| Crystal | Symmetry | Method | Result |
|---|---|---|---|
| rhombohedral Mg3As2 | R-3c | r2SCAN | minimum magnesium–arsenic bond distance d_min 2.62 angstrom |
| Mg2Pd3Au3 | Pmmm | r2SCAN | minimum magnesium–palladium bond distance d_min 2.77 angstrom; distance between nearest gold atoms 2.81 angstrom; minimum palladium–gold bond distance d_min 2.81 angstrom |
| triclinic Ce2Ge3O9 | P-1 | r²SCAN+U | minimum germanium–oxygen bond distance d_min 1.72 angstrom; minimum cerium–oxygen bond distance d_min 2.29 angstrom |
| monoclinic K2PaNpSe4 | P2/m | r²SCAN+rVV10 | minimum protactinium–selenium bond distance d_min 2.91 angstrom; minimum neptunium–selenium bond distance d_min 2.95 angstrom; minimum potassium–selenium bond distance d_min 3.26 angstrom |
| BaCeO2I | Cmcm | r²SCAN+U | minimum cerium–oxygen bond distance d_min 2.29 angstrom; minimum barium–oxygen bond distance d_min 2.61 angstrom; minimum barium–iodine bond distance d_min 3.75 angstrom |
| orthorhombic Sc5Rh6In | Immm | r2SCAN | minimum scandium–rhodium bond distance d_min 2.74 angstrom; minimum rhodium–indium bond distance d_min 2.81 angstrom |
| orthorhombic Bi3AlSe6 | Cmc21 | r²SCAN+rVV10 | minimum aluminum–selenium bond distance d_min 2.36 angstrom; minimum bismuth–selenium bond distance d_min 2.85 angstrom |
| Li4Fe3Cr3Sn2O16 | P1 | r²SCAN+U | minimum lithium–oxygen bond distance d_min 1.79 angstrom; minimum chromium–oxygen bond distance d_min 1.86 angstrom; minimum iron–oxygen bond distance d_min 1.97 angstrom; minimum tin–oxygen bond distance d_min 2.03 angstrom |